{"formula": "Ba2SnBi2", "sg": "Immm", "case": "(001) surface, 15.3 Å film", "xc": "DFT-PBEsol", "computed band gap [eV]": 0.0}